Computed values

formula & space group & functional & theoretical band gap [eV] \\
\hline
Al$_3$Ba$_3$Ga$_3$O$_{12}$SrTe & R3c & HSE06 hybrid DFT & 3.3 \\